A (010) film of TiGeSi (about 8 Å thick (on the ordered crystal's own axes), with C for the outermost Ge) was studied in LDA, where its work function equals 4.3 eV.

The (100) surface of PtZrSi<sub>2</sub> in Pmn2<sub>1</sub> (6.1 Å film) was studied in r2SCAN, where its work function equals 4.3 eV.

The (100) surface of RuLaSi<sub>3</sub> in I4mm (6.4 Å film) was studied in PBE, where its work function equals 4.0 eV.

Within r2SCAN, a (110) film of HfVO4 (about 7 Å thick ({100} on the underlying tetragonal axes), with Se for the outermost O) (remark: doubtful) is found to have a work function of 5.8 eV.

Within r2SCAN, the (111) surface of CaCd3 in Pm-3m (10.5 Å film) is found to have a work function of 3.3 eV.

Within optB88-vdW, the (110) surface of Mo<sub>4</sub>W<sub>3</sub> in C2/m (12.9 Å film) is found to have a work function of 4.6 eV.

The (110) surface of Ga<sub>2</sub>IrLi in Fm-3m (4.3 Å film) was studied in LDA, where its work function equals 3.8 eV.

Experiment gives MoC (phase not stated) a work function of 3.8 eV. The (11-20) surface of gamma-MoC in P-6m2 (4.3 Å film) was studied in r2SCAN, where its work function equals 4.3 eV.

Within r2SCAN, the (110) surface of Ru2FePb in Fm-3m (8.8 Å film) (remark: doubtful) is found to have a work function of 4.3 eV.

The (010) surface of WP<sub>2</sub> (tungsten diphosphide) in Cmc2<sub>1</sub> (16.7 Å film) was studied in r2SCAN, where its work function equals 5.0 eV.

The (010) surface of MnRuO<sub>4</sub> in Cmmm (6.4 Å film) was studied in PBE (remark: doubtful), where its work function equals 6.3 eV.

Within PBE+D3(BJ), an atomically thin sheet of WNbS<sub>2</sub>Se<sub>2</sub> in Cm (2 layers) (remark: doubtful) is found to have a work function of 5.8 eV.

The (010) surface of AlCu<sub>2</sub>Ti<sub>3</sub> in Pmmn (12.5 Å film) was studied in r2SCAN, where its work function equals 3.6 eV.

Within optB88-vdW, a (001) thin film of CoP (cobalt monophosphide) (about 11 Å thick) is found to have a work function of 5.3 eV.

Chlorine incorporated on the sulfur sublattice (ClS) (next to 1 Ta and 2 W) in a sheet of WTaS<sub>4</sub> (6.25% Cl) was studied in revPBE (remark: doubtful), where its work function equals 5.6 eV.

When ZrN (Fm-3m) is measured, the work function is 3.9 eV. Within PBE, the (110) surface of rock-salt ZrN in Fm-3m (14.5 Å film) is found to have a work function of 2.7 eV.